Computed values

Q: What does DFT (r2SCAN) give for Ta4W3Rh (Pmmm)?
A: The density of states at the Fermi energy including spin-orbit interaction is 0.53 per eV per atom and the atomisation energy per atom including spin-orbit effects is 7.48 eV atom⁻¹.

Q: What does DFT (r2SCAN) give for YRhIr₂B (P4/mmm)?
A: The density of states at the Fermi energy including spin-orbit interaction is 0.59 per eV per atom and the atomisation energy per atom including spin-orbit effects is 6.39 eV atom⁻¹.

Task: estimate the r2SCAN+rVV10 result for Am₂OI₃ (C2/m).
Answer: density of states at the Fermi energy including spin-orbit interaction 0.77 per eV per atom

Q: What does DFT (r2SCAN) give for Hf4NiPt (I422)?
A: The density of states at the Fermi energy including spin-orbit interaction is 0.81 per eV per atom and the atomisation energy per atom including spin-orbit effects is 6.21 eV atom⁻¹.